Calculated properties

Within r2SCAN+rVV10 with HSE06 band edges, Cl on O's site in C10H6N2O4 in P-1 (site 2i at 0.29 0.43 0.92) is found to have a ZPL of the conduction-band-to-defect transition (initial charge state +1) of 2.18 eV, a Franck-Condon shift d_FC for capture of an electron by a center of charge +1 of 0.19 eV, a mean phonon energy E_ph for capture of an electron by the +1 charge state of 135 meV, a classical barrier for nonradiative electron capture in the +1 charge state of 5.15 eV, a photoluminescence peak energy for radiative recombination of a conduction-band electron with the defect in charge state +1 of 1.99 eV and a FWHM at room temperature of the luminescence from electron capture by a centre of charge +1 of 0.38 eV.
Within r²SCAN, V_{Ti}-mediated Ge_{Ti} diffusion in TiO2 in P4_2/mnm (rutile, 4- charge state) is found to have an energy barrier for migration along [0 0 1] of 1.68 eV, a peak energy of the highest guest-atom jump of 1.63 eV and an E_m (3D, upper bound) of 2.33 eV.
Zn on In's site in InBr3 in R-3 (in the growth that favours it most) was studied in r2SCAN+rVV10 with HSE06 band edges, where its formation energy for E_F in the middle of the band gap equals 1.28 eV.
Within HSE06, Ge on Al's site next to N on O's site in alpha-Al2O3 in R-3c is found to have a binding energy of the complex (Ge_{Al}^{+1} + N_{O}^{+1} -> (Ge_{Al}-N_{O})^{+2}, energy released on pairing) of -0.06 eV, a binding energy of the complex (Ge_{Al}^{+1} + N_{O}^{0} -> (Ge_{Al}-N_{O})^{+1}, energy released on pairing) of 0.40 eV, a binding energy of the complex (Ge_{Al}^{+1} + N_{O}^{-1} -> (Ge_{Al}-N_{O})^{0}, energy released on pairing) of 1.37 eV and a binding energy of the complex (Ge_{Al}^{-1} + N_{O}^{-1} -> (Ge_{Al}-N_{O})^{-2}, energy released on pairing) of -0.27 eV.
Sn on Bi's site in Bi3InO6 in R-3 was studied in r2SCAN with HSE06 band edges, where its (+1/-1) level relative to the valence band maximum equals 2.23 eV and its (+1/-1) level's depth below the conduction band minimum equals 1.16 eV.
The (001) surface of V2FePt3 in Cmmm (ending in V2Fe over 3 Pt) was studied in r²SCAN, where its workfunction equals 4.58 eV.
The (001) surface of Cd4TeSe2S in I-42m (ending in half a plane of Cd over 2 Se, from the bulk band edges) was studied in HSE06, where its IP equals 5.87 eV.
Within r²SCAN, the (010) surface of La5NiGa2 in Pbam (ending in half a plane of LaNi over La) is found to have a scalar surface stress ½ Tr f (positive if tensile) of 0.8 N/m.
Within HSE06, the (100) surface plane of GaSr2AsSe5 in Cmc2_1 (outermost layer GaSr2AsSe5, subsurface GaSr2AsSe5, from the bulk band edges) is found to have an IP of 4.90 eV.
Within r²SCAN, the (112) surface plane of GaIr2LaSi in P4/nmm (outermost layer Si, subsurface Ir) is found to have an E_surf of 1.40 J m⁻².
Interstitial H in YBS3O12 in C2/c was studied in r2SCAN with HSE06 band edges, where its (+1/-1) level relative to the valence band maximum equals 4.23 eV and its (+1/-1) level's depth below the conduction band minimum equals 3.33 eV.
Within HSE06, N_{Al} in Al2C3N6 in R-3c is found to have a (+1/0) level relative to the valence band maximum of 0.45 eV and a (+1/0) level's depth below the conduction band minimum of 3.72 eV.
The (103) surface of Sr2Fe2OSe2F2 in I4/mmm (ending in half a plane of FeO over Se, from the bulk band edges) was studied in r²SCAN, where its EA equals 3.46 eV.
V_{Ge} in CuY3GeSe7 in P6_3 was studied in r2SCAN with HSE06 band edges (remark: further charges may be stable), where its FWHM at room temperature of the luminescence from electron capture by a centre of charge +1 equals 0.36 eV.
The (110) surface plane of Fe4TiSc in F-43m (outermost layer half a layer of Fe, subsurface ScTiFe2) was studied in r²SCAN, where its local magnetic moment of the topmost Fe atoms equals 2.96 μB, its local magnetic moment of the topmost Sc atoms equals 0.54 μB and its local magnetic moment of the topmost Ti atoms equals 1.42 μB.
Within r²SCAN, the (110) surface plane of Ag4P2S7 in C2/c (outermost layer S, subsurface Ag and 2 S) is found to have an E − E_VBM of occupied surface states of 0.16 eV and a scalar surface stress ½ Tr f (positive if tensile) of -0.3 N/m.
Zn_{Ga} in Ga2MgGeN4 in I-42m was studied in r2SCAN with HSE06 band edges (remark: further charges may be stable), where its (0/-1) level relative to the valence band maximum equals 0.75 eV and its (0/-1) level's depth below the conduction band minimum equals 2.67 eV.
La_{Hg} in Zn2HgMgS4 in I-42m was studied in HSE06, where its (+1/0) level relative to the valence band maximum equals 2.65 eV and its (+1/0) level's depth below the conduction band minimum equals 0.03 eV.
A nearest-neighbor Nb_{Zr}–F_{i} pair in baddeleyite (ZrO2) was studied in HSE06 (remark: Nb_Zr–F_i(+2) can rearrange into a lower defect; Nb_Zr–F_i(+2) is lower with its parts further apart; Nb_Zr–F_i can rearrange into a lower defect; the host may rearrange around Nb_Zr–F_i(+2); shallow levels aren't counted), where its highest stable charge state equals 2 e.
Mn2NbS6 in C2/m was studied in r2SCAN+rVV10, where its energy of exfoliation equals 20.2 meV Å⁻², its exfoliation energy equals 65 meV per atom, its exfoliation energy from a more stable stacking equals 21.5 meV Å⁻², its N(E_F) of the monolayer equals 0.29 per eV per atom and its monolayer WF equals 5.51 eV.
Within HSE06, a nearest-neighbor Cu_{Zn}–F_{O} pair in B4 ZnO is found to have a total magnetisation (charge state +1) of 1 μB and a total magnetisation (charge state 0) of 0 μB.
Within r²SCAN, the (010) surface plane of Sn2Pd2Sc in Pmmn (outermost layer Sn2Pd2Sc, subsurface Sn2Pd2Sc) is found to have a displacement of surface scandium atoms away from the middle of the slab of -0.11 Å and a displacement of surface tin atoms away from the middle of the slab of 0.05 Å.
Within r2SCAN with HSE06 band edges, O_{i} in NbDyO4 in I4_1/a is found to have a number of unpaired spins in charge state +2 of 0.00, a number of unpaired spins in charge state +1 of 1, a number of unpaired spins in charge state 0 of 0.00 and a number of unpaired spins in charge state -2 of 0.00.
Within r²SCAN, a self-trapped hole (STH) in ZnTiB2O6 in P2_1/c is found to have a self-trapping energy E_ST of 0.75 eV, an energy level above the valence band maximum of 1.96 eV, a lattice distortion energy of 1.21 eV and a hopping energy barrier E_hop of 0.26 eV.